Calculated properties

r2SCAN+rVV10 gives rock-salt ThAs a magnetic moment of 0.00 μB/atom.
DFT-r2SCAN gives monoclinic MnNiSi₂ (P2₁) a largest atomic moment of 1.69 μB, a magnetisation of 0.00 T, a size of the spin polarisation at Fermi level of 0.00 % and a lead of parallel spins over the best other order of -29 meV per magnetic atom.
r2SCAN+U gives tetragonal Cd₂OS (I4̄2d) a volume of 20.3 Å³/atom.
diffusion Monte Carlo on cohesion (with LDA's fixed nodes) predicts that SiO2 (C2/m) has a cohesive energy by diffusion Monte Carlo of 6.46 eV per atom. In experiments on SiO2 (amorphous, silica glass), the cohesive energy is 6.42 eV per atom (mean atomisation enthalpy).
DFT-r2SCAN gives monoclinic PdP₂(101̄) surface (C2/c) a surface energy of 1.29 J/m2.
DFT-PBEsol predicts that orthorhombic Sm₂Co₂Ga (Immm) has a bulk modulus of 99 GPa.
r2SCAN+U predicts that orthorhombic Li₂MnSi₂O₆ (Fdd2) has a volume of 11.5 Å³/atom.
DFT-r2SCAN predicts that tetragonal CuInGeSe₄ (I4̄) has an electronic permittivity by r2SCAN of 8.48.
DFT-r2SCAN predicts that Sc3Ni2Ir (P-3m1) has a shear modulus of 55 GPa and a Young's modulus of 144 GPa.
DFT-r2SCAN predicts that orthorhombic MgNi₂O₃ (Immm) has a formation energy of -1.78 eV/atom.
DFT-r2SCAN gives the (310) surface of MgGa (I41/a) a surface energy of 0.70 J/m2.
DFT-r2SCAN predicts that cubic HfZn(100) surface (Pm3̄m) has a surface energy of 2.10 J/m2.
DFT-r2SCAN predicts that orthorhombic Nd₂Os₂Ga (Immm) has a shear modulus of 30 GPa and a Young's modulus of 81 GPa.
DFT-r2SCAN predicts that chalcopyrite MgSiP₂ (I4̄2d) has a change of the gap with temperature near 300 K at a fixed lattice, with r2SCAN's phonons of -0.288 meV/K.
AFQMC on cohesion (against r2SCAN) gives cubic SrF2 (Fm-3m) a correction by AFQMC to the cohesive energy of -0.05 eV per atom.
DFT-r2SCAN gives trigonal Cs₂ZrF₆ (P3̄m1) a calculated band gap of 7.70 eV.
DFT-r2SCAN predicts that orthorhombic VMn₂NiP₂ (Pmc2₁) has a formation energy of -0.68 eV/atom.
DFT-r2SCAN predicts that rhombohedral ordered Ga₁.₅Al₀.₅O₃ (R3̄) has a shear modulus of 115 GPa and a Young's modulus of 296 GPa.
DFT-HSE06 gives monoclinic ordered Sr₀.₅Ca₀.₅O₂ (C2) a calculated least direct gap of 5.63 eV.
DFT-r2SCAN gives ScFeAl (Amm2) a shear modulus of 70 GPa and a Young's modulus of 170 GPa.
r2SCAN+U gives alpha-Cu₃V₂O₈ a largest atomic moment of 0.67 μB, a magnetisation of 0.00 T and a lead of parallel spins over the best other order of -10 meV per magnetic atom.
DFT-r2SCAN gives tetragonal V₃Ru₄Si (P4/mmm) a volume of 13.1 Å³/atom.
r2SCAN+rVV10 predicts that the (100) surface of Hg3Se2F2 (I213) has a surface energy of 0.54 J/m2.
the RPA on the volume (on r2SCAN's orbitals) gives monoclinic CuTaO₃ (C2/m) a volume by the RPA of 13.73 Å³ per atom.